ωB97M-V/SMD//B3LYP-D4 with 12 explicit outer waters run on aqueous ionization of [VOCl(H2O)4]⁺ to [VOCl(OH)(H2O)2] and H⁺ accompanied by H2O loss (remark: this method missed its lab check; the method's mean absolute error on like measurements is 1.6 log units) finished: dissociation constant (pKa, 25 °C) = 3.0, ΔG°_rxn(25 °C) = 16.9 kJ mol⁻¹
ωB97M-V/SMD//B3LYP-D4 with 12 explicit outer waters plus a DLPNO-CCSD(T) correction found without them run on H⁺ release from [Au(H2O)4]³⁺ to form [Au(OH)(H2O)3]²⁺ in aqueous solution (remark: the same calculation in ωB97M-V/SMD missed its lab check; the method's mean absolute error on like measurements is 1.9 log units) finished: dissociation constant (pKa, 25 °C) = -5.1
ωB97M-V/SMD//B3LYP-D4 with no outer waters and a literature proton hydration energy run on aqueous-phase deprotonation reaction [Co(H2PO4)(H2O)5]²⁺ → [Co(HPO4)(H2O)5]⁺ + H⁺, ligand, in any protonation state: phosphate (remark: this method missed its lab check; the method's mean absolute error on like measurements is 4.1 log units) finished: dissociation constant (pKa, 25 °C) = -3.1, ΔG°_rxn(25 °C) = -17.8 kJ mol⁻¹
ωB97M-V/C-PCM//B3LYP-D4 with no outer waters and a literature proton hydration energy run on aqueous deprotonation step [TeO(OH)5]⁻ → [TeO2(OH)4]²⁻ + H⁺ (remark: the same calculation in ωB97M-V/SMD missed its lab check) finished: dissociation constant (pKa, 25 °C) = 19.2
DLPNO-CCSD(T)/CBS//B3LYP-D4 plus ωB97M-V/SMD solvation with no outer waters and a literature proton hydration energy run on acid dissociation equilibrium C6H5N3 ⇌ H⁺ + C6H4N3⁻ in aqueous solution, ligand, in any protonation state: benzotriazole (remark: the same calculation in ωB97M-V/SMD missed its lab check; the method's mean absolute error on like measurements is 3.2 log units) finished: dissociation constant (pKa, 25 °C) = 11.8
ωB97M-V/SMD//B3LYP-D4 with 12 explicit outer waters plus a DLPNO-CCSD(T) correction found without them run on H⁺ release from [In(C3H4N2)(H2O)5]³⁺ to form [In(C3H4N2)(OH)(H2O)4]²⁺ in aqueous solution, ligand, in any protonation state: imidazole (remark: the same calculation in ωB97M-V/SMD missed its lab check; the method's mean absolute error on like measurements is 1.9 log units) finished: dissociation constant (pKa, 25 °C) = 5.1
PBE0-D3(BJ)/SMD//B3LYP-D4 with no outer waters and a literature proton hydration energy run on formation of the [Zr(C2H3O2)(OH)4(H2O)]⁻ anion by H⁺ release from aqueous [Zr(C2H3O2)(OH)3(H2O)2], ligand, in any protonation state: acetate (remark: the same calculation in ωB97M-V/SMD missed its lab check; the method's mean absolute error on like measurements is 4.1 log units) finished: dissociation constant (pKa, 25 °C) = 9.1
ωB97M-V/SMD//B3LYP-D4 with no outer waters and a literature proton hydration energy run on [Sb(OH)4(H2O)2]⁺(aq) = [Sb(OH)5(H2O)](aq) + H⁺(aq) (remark: this method missed its lab check; the method's mean absolute error on like measurements is 4.1 log units) finished: dissociation constant (pKa, 25 °C) = -6.5, ΔG°_rxn(25 °C) = -37.2 kJ mol⁻¹
ωB97M-V/C-PCM//B3LYP-D4 with no outer waters and a literature proton hydration energy run on the aqueous equilibrium [SiF(OH)4]⁻ ⇌ [SiO2F(OH)]²⁻ + H2O + H⁺ (remark: the same calculation in ωB97M-V/SMD missed its lab check) finished: dissociation constant (pKa, 25 °C) = 28.1
DLPNO-CCSD(T)/CBS//B3LYP-D4 plus ωB97M-V/SMD solvation with no outer waters and a literature proton hydration energy run on the aqueous equilibrium [YF4(H2O)3]⁻ ⇌ [YF4(OH)(H2O)2]²⁻ + H⁺ (remark: the same calculation in ωB97M-V/SMD missed its lab check; the method's mean absolute error on like measurements is 4.4 log units) finished: dissociation constant (pKa, 25 °C) = 17.0
ωB97M-V/C-PCM//B3LYP-D4 with no outer waters and a literature proton hydration energy run on [Mn(HO2)(H2O)5]²⁺ = [Mn(O2)(H2O)4]⁺ + H2O + H⁺ (aqueous), ligand, in any protonation state: peroxide (remark: the same calculation in ωB97M-V/SMD missed its lab check; spin-contaminated) finished: dissociation constant (pKa, 25 °C) = -8.8
r²SCAN-D4/SMD//B3LYP-D4 with no outer waters and a literature proton hydration energy run on formation of the [Ti(HPO4)(OH)3(H2O)2]⁻ anion by H⁺ release from aqueous [TiO(HPO4)(H2O)4], ligand, in any protonation state: phosphate (remark: the same calculation in ωB97M-V/SMD missed its lab check; the method's mean absolute error on like measurements is 4.0 log units) finished: dissociation constant (pKa, 25 °C) = -1.5
DLPNO-CCSD(T)/CBS//B3LYP-D4 plus ωB97M-V/SMD solvation with no outer waters and a literature proton hydration energy run on aqueous-phase deprotonation reaction [TiO(H2O)5]²⁺ → [Ti(OH)3(H2O)3]⁺ + H⁺ (remark: the same calculation in ωB97M-V/SMD missed its lab check; the method's mean absolute error on like measurements is 4.4 log units) finished: dissociation constant (pKa, 25 °C) = 6.0
ωB97M-V/C-PCM//B3LYP-D4 with no outer waters and a literature proton hydration energy run on the aqueous equilibrium [InCl3(H2O)3] ⇌ [InCl3(OH)(H2O)2]⁻ + H⁺ (remark: the same calculation in ωB97M-V/SMD missed its lab check) finished: dissociation constant (pKa, 25 °C) = 3.2
r²SCAN-D4/SMD//B3LYP-D4 with 12 explicit outer waters run on H⁺ release from [In(C2H7NO)(H2O)4]³⁺ to form [In(C2H7NO)(OH)(H2O)3]²⁺ in aqueous solution, ligand, in any protonation state: ethanolamine (remark: the same calculation in ωB97M-V/SMD missed its lab check; the method's mean absolute error on like measurements is 2.6 log units; a structure keeps a stray imaginary mode; a species may have a lower form) finished: dissociation constant (pKa, 25 °C) = 1.3
r²SCAN-D4/SMD//B3LYP-D4 with 12 explicit outer waters run on the aqueous equilibrium [NbOCl2(OH)2(H2O)]⁻ ⇌ [NbOCl2(OH)3]²⁻ + H⁺ (remark: the same calculation in ωB97M-V/SMD missed its lab check; the method's mean absolute error on like measurements is 2.6 log units) finished: dissociation constant (pKa, 25 °C) = 1.1